Calculated properties

At the RPBE//rev-vdW-DF2 level, the CH3CHCH2/Rh(211) adsorption system (remark: the same calculation in rev-vdW-DF2 missed its lab check on binding energies) shows a harmonic free energy of adsorption at 10 Pa (200 °C) of 0.50 eV, a harmonic free energy of adsorption at 10 Pa (300 °C) of 0.76 eV and a harmonic free energy of adsorption at 10 Pa (400 °C) of 1.01 eV.
According to r2SCAN+rVV10//rev-vdW-DF2, the AlF3/Mo(111) adsorption system (remark: the same calculation in rev-vdW-DF2 missed its lab check on binding energies) has a harmonic free energy of adsorption at 10 Pa (200 °C) of -2.53 eV, a harmonic free energy of adsorption at 10 Pa (300 °C) of -2.27 eV and a harmonic free energy of adsorption at 10 Pa (400 °C) of -2.01 eV.
At the r2SCAN+rVV10//rev-vdW-DF2 level, MoBr4 adsorbed on tetragonal MoSi2(110) with mixed Mo/Si termination (remark: the same calculation in rev-vdW-DF2 missed its lab check on binding energies) shows a harmonic free energy of adsorption at 10 Pa (200 °C) of -3.97 eV, a harmonic free energy of adsorption at 10 Pa (300 °C) of -3.67 eV and a harmonic free energy of adsorption at 10 Pa (400 °C) of -3.38 eV.
At the optB88-vdW//rev-vdW-DF2 level, AlH3 adsorbed on Al/Ir-terminated IrAl(110) (remark: the same calculation in rev-vdW-DF2 missed its lab check on binding energies; a bond is so stretched that an adsorbate may be little more than its pieces) shows a harmonic free energy of adsorption at 10 Pa (200 °C) of -2.30 eV, a harmonic free energy of adsorption at 10 Pa (300 °C) of -2.06 eV and a harmonic free energy of adsorption at 10 Pa (400 °C) of -1.83 eV.
At the r2SCAN+rVV10//rev-vdW-DF2 level, SiBrCl3 adsorbed on Si-terminated C54-TiSi2(111) (remark: the same calculation in rev-vdW-DF2 missed its lab check on binding energies) shows a harmonic free energy of adsorption at 10 Pa (200 °C) of 0.84 eV, a harmonic free energy of adsorption at 10 Pa (300 °C) of 1.09 eV and a harmonic free energy of adsorption at 10 Pa (400 °C) of 1.33 eV.
At the optB88-vdW//rev-vdW-DF2 level, the IrO3/Ir(211) adsorption system (remark: the same calculation in rev-vdW-DF2 missed its lab check on binding energies) shows a harmonic free energy of adsorption at 10 Pa (200 °C) of -2.96 eV, a harmonic free energy of adsorption at 10 Pa (300 °C) of -2.67 eV and a harmonic free energy of adsorption at 10 Pa (400 °C) of -2.39 eV.
At the RPBE//rev-vdW-DF2 level, the CO/Ru(0001) adsorption system (remark: the same calculation in rev-vdW-DF2 missed its lab check on binding energies) shows a harmonic free energy of adsorption at 10 Pa (200 °C) of -0.51 eV, a harmonic free energy of adsorption at 10 Pa (300 °C) of -0.28 eV and a harmonic free energy of adsorption at 10 Pa (400 °C) of -0.06 eV.
At the r2SCAN+rVV10//rev-vdW-DF2 level, surface-bound SiH3F on silicon-terminated CoSi2(111) (remark: the same calculation in rev-vdW-DF2 missed its lab check on binding energies) shows a harmonic free energy of adsorption at 10 Pa (200 °C) of 0.79 eV, a harmonic free energy of adsorption at 10 Pa (300 °C) of 0.99 eV and a harmonic free energy of adsorption at 10 Pa (400 °C) of 1.19 eV.